Computed values

Zr2NbSe6 (C2/m) by r2SCAN+rVV10 -> volume 24.9 Å³ per atom
PbSe2(111) slab (Pa-3), terminated by half a plane of Pb over Se by r2SCAN+rVV10 -> mean surface energy 0.43 J/m², empty surface states below conduction bottom 0.20 eV, mean tensile surface stress averaged over directions 0.4 N/m
Ca4GeN4 (P2_1/c), nickel-on-germanium substitution by r2SCAN with HSE06 band edges (remark: further charges may be stable) -> transition level above valence band (-1/-2) 2.43 eV, transition level below conduction band (-1/-2) 0.03 eV
CuAl2-type FeGe2(110) slab, terminated by 2 Ge over Ge and, on the other side, terminated by Ge over 2 Fe by r²SCAN -> mean surface energy 1.13 J/m², mean tensile surface stress averaged over directions 1.8 N/m
ZrNbO4 (I4_1md) by r²SCAN -> magnetic moment 0.17 μB per atom
GaAl4P5 (Imm2), Ga vacancy by r2SCAN with HSE06 band edges (remark: further charges may be stable) -> emission width at 300 K (electron capture at charge +3) 0.31 eV
NaLaNiWO6(100) slab (P2_1/m), terminated by 2 O over O and Na, from the bulk band edges by r2SCAN+U -> electron affinity 2.79 eV
LaV2O6(IO3) (Pbcm), magnesium-on-lanthanum substitution, in equilibrium with the phases into which the crystal would decompose by r2SCAN with HSE06 band edges (remark: further charges may be stable) -> formation energy with Fermi level at valence band top (charge +1) 1.29 eV, formation energy with Fermi level at valence band top (charge -1) 3.44 eV
zinc blende SiGe, germanium vacancy defect complexed with a carbon-on-silicon substitution, an ordered alloy by HSE06 (remark: C_Si–v_Ge(-2) can rearrange into a lower defect; shallow levels aren't counted) -> lowest stable charge -2 e
Mg3ZnO4 (P-43m), oxygen vacancy defect, in the growth that favours it most by r2SCAN with HSE06 band edges (remark: further charges may be stable) -> formation energy with Fermi level at valence band top (charge +2) -2.22 eV, formation energy with Fermi level at valence band top (charge +1) -0.16 eV, formation energy with Fermi level at valence band top (charge 0) 2.55 eV
Ti3AlC2 (P63/mmc), (10-10) surface, ending in half a plane of TiAl over TiC by r²SCAN -> work function 4.20 eV
InAl2Sb3 (Cc), magnesium-on-aluminum substitution, site 4a at 0.0 0.25 0.5 by r2SCAN+rVV10 with HSE06 band edges -> transition level above valence band (0/-1) 0.03 eV, transition level below conduction band (0/-1) 1.59 eV
C15 YIr2(100) slab, terminated by half a plane of Y over 2 Ir by r²SCAN -> outer atoms move out from slab middle (Y) -0.20 Å
Pb4ZrTi3O12 (I4mm), oxygen vacancy defect, site 4b at 0 0.5 0.07 by HSE06 (remark: further charges may be stable) -> transition level above valence band (+2/0) 2.81 eV, transition level below conduction band (+2/0) 0.52 eV
TaMo3B2C2 (Amm2), (001) surface, ending in C over Ta by r²SCAN -> work function 3.47 eV
SiSe2 (I4/mcm), oxygen-on-selenium substitution, in the growth that favours it most by r2SCAN+rVV10 with HSE06 band edges -> formation energy with Fermi level at valence band top (charge 0) 1.06 eV